[rev-vdW-DF2] NH adsorbed on Mo(110) precovered with 12.5 NH per nm², 1.12 nm² cell (remark: the layer rearranges into a higher form than its reference, and a lower one may exist): shortest adsorbate-to-substrate N–Mo bond distance = 2.12 Å, internal N-H bond length of the adsorbate = 1.03 Å